Computed values

Calculations on Hf4CuP (001) (No. 124) (outermost layer CuP, subsurface 4 Hf) with r²SCAN yield a vacuum work function of 4.39 eV. With r2SCAN+rVV10, we obtain for the (100) surface of SrAs2O4 (C2) (ending in 2 As over 2 O, from the bulk band edges) an electron affinity (EA) of 1.97 eV. With r²SCAN, we obtain for Ti6Bi2As (0001) (No. 189) (outermost layer Ti3As, subsurface Ti3Bi2) a vacuum work function of 2.77 eV. Calculations on a Cr-on-Mg substitution in CaAl2Si2-type BaMg2As2 (No. 164) (growth conditions giving the lowest defect formation energy) with r2SCAN+rVV10 with HSE06 band edges yield a formation energy E_f of the defect with charge +3 for a Fermi level at the top of the valence band of 0.84 eV, a formation energy E_f of the defect with charge +2 for a Fermi level at the top of the valence band of 0.07 eV, a formation energy E_f of the defect with charge +1 for a Fermi level at the top of the valence band of 0.26 eV, a formation energy E_f of the defect with charge 0 for a Fermi level at the top of the valence band of 0.81 eV and a formation energy E_f of the defect with charge -1 for a Fermi level at the top of the valence band of 1.86 eV. Calculations on an Al-on-Si substitution in δ-strontium metasilicate (2i site at (0.04, 0.02, 0.7)) with HSE yield a donor level (1+/0) above E_v of 0.45 eV, a donor level (1+/0) below E_c of 5.74 eV, an acceptor level (0/1-) above E_v of 1.14 eV and an acceptor level (0/1-) below E_c of 5.05 eV. With r2SCAN+rVV10 with HSE06 band edges, we obtain for a P-on-S substitution in r-boron monosulfide a ZPL (e⁻ capture at q = 0) of 2.04 eV, a relaxation energy for electron capture in charge state 0 of 0.21 eV, a mean phonon energy ħω for electron capture at q = 0 of 77 meV, a lower bound on the Huang–Rhys factor S for electron capture in charge state 0 of 2.7, a classical electron capture barrier for charge state 0 of 4.03 eV and a luminescence peak if a centre of charge 0 captures an electron radiatively of 1.84 eV. With PBE0, we obtain for Nb on Zr's site next to Sc on Zr's site in monoclinic ZrO2 (P21/c) a donor level (1+/0) above E_v of 0.81 eV, an acceptor level (0/1-) above E_v of 4.40 eV and a double acceptor level (1-/2-) above E_v of 5.02 eV. Calculations on double perovskite strontium aluminum tantalate (111) (outermost layer half a layer of Al, subsurface SrO3) with r²SCAN yield an E_surf of 1.87 J/m2. With HSE, we obtain for a vacancy on the Se sublattice in ordered Mg0.5Zn0.5Se (No. 122) a transition level (2+/0) above E_v of 1.68 eV, a transition level (2+/0) below E_c of 1.38 eV, an acceptor level (0/1-) above E_v of 3.01 eV and an acceptor level (0/1-) below E_c of 0.05 eV. With HSE, we obtain for Al on Si's site next to Zn on Si's site in diamond cubic Si (Fd-3m) an E_bind for (Al_Si–Zn_Si)^× from Al_Si′ + Zn_Si^• (isolated defects minus complex) of 1.13 eV and an E_bind for (Al_Si–Zn_Si)′ from Al_Si′ + Zn_Si^× (isolated defects minus complex) of 0.92 eV. With HSE, we obtain for Cs2MgCl4 (101) (No. 62) (outermost layer half a layer of Cl, subsurface half a layer of Cl and CsMg, from the bulk band edges) an ionization potential of 8.17 eV. With r2SCAN with HSE06 band edges, we obtain for a N-on-O substitution in BaSr2AlO4F (No. 140) an unpaired-electron count n_unp at a net charge of +3 of 2, an unpaired-electron count n_unp at a net charge of +2 of 1, an unpaired-electron count n_unp at a net charge of +1 of 0.00, an unpaired-electron count n_unp at a net charge of 0 of 1 and an unpaired-electron count n_unp at a net charge of -1 of 0.00. With r2SCAN with HSE06 band edges, we obtain for N on S's site in AcSF (P4/nmm) (remark: further charges may be stable) an unpaired-electron count n_unp at a net charge of +3 of 0.00, an unpaired-electron count n_unp at a net charge of +2 of 1, an unpaired-electron count n_unp at a net charge of 0 of 1 and an unpaired-electron count n_unp at a net charge of -1 of 0.00. With r²SCAN, we obtain for hafnium oxysulfide (111) (No. 198) (outermost layer 3 S, subsurface 3 Hf and, on the other side, outermost layer 3 O, subsurface Hf) an avg. surface energy γ_s of 0.90 J/m2 and an average isotropic surface stress (positive = tensile) of 3.1 N/m. Calculations on CsCl-type GdCd (110) (No. 221) (outermost layer GdCd, subsurface GdCd) with r²SCAN yield a sphere-integrated magnetic moment of the topmost gadolinium atoms of 7.43 Bohr magnetons. Calculations on Sc6MoO12 (0001) (No. 148) (outermost layer 3 O, subsurface 3 O and 3 Sc) with r²SCAN yield an azimuthally averaged tensile surface stress of 2.6 N/m. With r2SCAN with HSE06 band edges, we obtain for a Sr-on-Ag substitution in Ag2ScInO4 (No. 164) a donor level (1+/0) above E_v of 2.13 eV and a donor level (1+/0) below E_c of 0.05 eV. With r²SCAN, we obtain for a neutral vacancy on the O sublattice in cubic antiperovskite Ca3GeO (O-rich chemical potentials) a formation energy before geometry optimization of 7.46 eV and a net magnetic moment change Δμ of 0.0 Bohr magnetons. With r²SCAN, we obtain for a dilute Ir dopant in ScAu (No. 221) (remark: it replaces Au; with a chemical potential of -1.28 eV for the replaced atom) a dissolution energy from the elemental solute of -1.69 eV. Calculations on a K-on-Ba substitution in Ba2Hf3O8 (No. 12) with HSE yield a transition level (1+/1-) above E_v of 0.90 eV and a transition level (1+/1-) below E_c of 4.81 eV. Calculations on Al on Si's site in Ag2HgSiS4 (I-42m) (in the growth that favours it most) with r2SCAN with HSE06 band edges yield a formation energy E_f of the defect with charge +2 for a Fermi level at the top of the valence band of 1.39 eV, a formation energy E_f of the defect with charge +1 for a Fermi level at the top of the valence band of 1.06 eV, a formation energy E_f of the defect with charge 0 for a Fermi level at the top of the valence band of 1.09 eV and a formation energy E_f of the defect with charge -1 for a Fermi level at the top of the valence band of 1.18 eV. With r2SCAN with HSE06 band edges, we obtain for a vacancy on the S sublattice in SrB2S4 (No. 14) (4e site at (0.37, 0.6, 0.83), most favorable growth conditions for the defect) (remark: further charges may be stable) a midgap formation energy of 2.38 eV. With HSE, we obtain for an O-on-As substitution in chalcopyrite GaAs0.5P0.5 (No. 122) a transition level (1+/1-) above E_v of 1.20 eV and a transition level (1+/1-) below E_c of 0.86 eV. Calculations on Ba7Bi3O2 (001) (No. 139) (outermost layer Ba2O, subsurface Bi) with r2SCAN+rVV10 yield a vacuum work function of 3.04 eV.